Calculated properties

According to r2SCAN, kuksite (Pb3Zn3TeO14P2) has a CBM effective mass of 0.53 m_e. According to r2SCAN+rVV10, thallium gallium selenide (I4/mcm, no. 140) has a CBM effective mass of 0.37 m_e. At the r2SCAN+rVV10 level, Ga2PoSe2 (I41md, no. 109) shows a CBM effective mass of 0.35 m_e. According to r2SCAN, CaBaSi (Pnma, no. 62) has a CBM effective mass of 0.35 m_e. According to r2SCAN, TaTmSr2O6 (P21/c, no. 14) has a CBM effective mass of 0.92 m_e. At the r2SCAN+rVV10 level, MoNa6Br12 (R-3, no. 148) shows a CBM effective mass of 11.00 m_e. According to r2SCAN, Ra2CmRuO6 (Fm-3m, no. 225) has a CBM effective mass of 0.45 m_e. At the r2SCAN+U level, Sn2Ni2SrO7 (I4/mmm, no. 139) shows a CBM effective mass of 0.31 m_e. According to r2SCAN+rVV10, NpBaNa2Cl8 (P2/m, no. 10) has a CBM effective mass of 15.00 m_e. According to r2SCAN+rVV10, PdRb2Te2 (Immm, no. 71) has a CBM effective mass of 0.51 m_e. According to r2SCAN, Pu2PaBa3O9 (C2/m, no. 12) has a CBM effective mass of 30.00 m_e. According to r2SCAN+rVV10, C9H10N4O2S (P-1) has a CBM effective mass of 8.60 m_e. According to r2SCAN, GeO2 (Cc) has a CBM effective mass of 0.49 m_e. According to r2SCAN, KHSiO3 (Cmce) has a CBM effective mass of 0.51 m_e. At the r2SCAN level, RuTiTe (F-43m, no. 216) shows a CBM effective mass of 0.70 m_e. At the r2SCAN+rVV10 level, ScRbPo2 (R-3m, no. 166) shows a CBM effective mass of 0.71 m_e. According to r2SCAN+rVV10, TlK2Rb3Br6 (C2/m, no. 12) has a CBM effective mass of 0.73 m_e. At the r2SCAN level, HgAg4Si2S7 (Cc, no. 9) shows a CBM effective mass of 0.28 m_e. According to r2SCAN, OsMgSrO6 (P312, no. 149) has a CBM effective mass of 1.20 m_e. At the r2SCAN+rVV10 level, C8H9NO9Zn (P-1, no. 2) shows a CBM effective mass of 12.00 m_e. According to r2SCAN, SrPu2O8 (C2/m) has a CBM effective mass of 4.20 m_e. According to r2SCAN+U, K2VO8P2 (P4bm, no. 100) has a CBM effective mass of 29.00 m_e. At the r2SCAN+rVV10 level, Rb2SrCaAs2 (P-4m2) shows a CBM effective mass of 0.26 m_e. At the r2SCAN level, HfCa3Na2O6 (C2/m, no. 12) shows a CBM effective mass of 0.74 m_e.